Computed values

With r2SCAN+U shifted to the HSE06 gap, we obtain for trigonal yttrium chromium iridium oxide YCrIrO6 (P-31c, trigonal) a no(589 nm) of 0.37 and an index of refraction along c at a wavelength of 589 nm of 1.12.
With HSE, we obtain for monoclinic thallium neptunium fluoride TlNp2F8 (C2/m, monoclinic) a calculated bandgap energy of 0.30 eV.